DFT results

At the r²SCAN ΔSCF on r²SCAN+rVV10 geometries level, a C atom (bonded to 2 H, N and C; C-N 1.46 Å, C-C 1.53 Å; one of 3 alike) of intact adsorbed Zr(NEtMe)4 on clean (0001) surface of β-Si3N4 (adsorption density 0.67 nm⁻²) (remark: not checked against measurements; the surface is metastable, as it has a lower form; partly dissociated, with a bond stretched by over 18%) shows a core-level C 1s binding-energy shift relative to C bonded to 2 H, N and C in gaseous Zr(NEtMe)4 of 0.57 eV, an initial-state part of the C 1s shift (relative to C bonded to 2 H, N and C in gaseous Zr(NEtMe)4) of 1.56 eV and a final-state (screening) part of the C 1s shift (relative to C bonded to 2 H, N and C in gaseous Zr(NEtMe)4) of -0.99 eV.